DFT results

## Σ3 (112)/[11̄0] symmetric tilt boundary in face-centred cubic Ir, pulled along its normal at 0 K with the lateral lattice held, 32-site bicrystal 2.7 Å across at its narrowest with boundaries 13 Å apart, 450 eV cutoff, strain counted from the clean bicrystal's length, tension positive
GGA-PBEsol results
tensile stress at 0% strain: 0.6 GPa
tensile stress at 3% strain: 16.7 GPa
tensile stress at 6% strain: 27.5 GPa
tensile stress at 9% strain: 33.7 GPa
tensile stress at 12% strain: 38.7 GPa
tensile stress at 12.75% strain: 39.2 GPa

## H diffusion toward the bulk at the Ru(0001) surface, the most weakly bound atom of an adsorbed layer of 10.5 H atoms/nm² (6 per cell), with the others left on the surface, from its most stable site up to 2.15 Å deep to that 2.15 to 4.3 Å deep
r2SCAN+rVV10 on rescaled rev-vdW-DF2 geometries results
remark: not checked against measurements; not the effective barrier, as the route passes a lower minimum that would trap the atom
ETS − EIS without zero-point energy: 0.72 eV

## alpha-aluminum oxide (R3̄c), C-H pair (C_{O}–Hᵢ), net spin 1 μB at charge 0 and 0 μB at charge -1
r²SCAN results
mass-weighted displacement ΔQ between charge states 0 and -1: 1.55 amu^½ Å
max. atomic displacement, 0/-1: 0.52 angstrom

## gallium phosphide (F4̄3m), Ni substituting for Ga at the P core of the Lomer edge dislocation, Burgers vector 1/2⟨110⟩, line along ⟨110⟩, glide plane (001), core structure: 5/7 ring, one defect per 15.4 Å of line
HSE06 on r2SCAN geometries results
remark: not checked against measurements; the crystal between the cell's cores is strongly sheared
most stable charge state at the dislocation core with the Fermi level at mid-gap: -1 e
lowest-formation-energy charge state in the bulk crystal, EF at midgap: -1 e
charge transition level ε(0/-1) in the bulk, relative to the VBM: 0.38 eV
charge transition level ε(-1/-2) in the bulk, relative to the VBM: 1.64 eV